[DFT (PBEsol)] Co_Cu substitutional defect at the Σ5(310)[001] STGB in fcc Cu, Co at one atom per 0.20 nm² of GB, loading along the GB normal at 0 K, no Poisson relaxation, 40-site bicrystal cell, narrowest dimension 3.6 Å, GB separation 12 Å, strain from clean bicrystal length L_0, σ > 0 in tension (remark: not fully relaxed): normal stress at 20.25% elongation = 14.4 GPa, normal stress at 21% elongation = 13.9 GPa